Computed values

With PBEsol at r2SCAN's lattice, we obtain for a Ti_{Al}-C_{N} pair in wurtzite AlN (P6_3mc) (charge state 0, C_3v symmetry) a bond length C-Ti (at the defect) of 1.899 Å.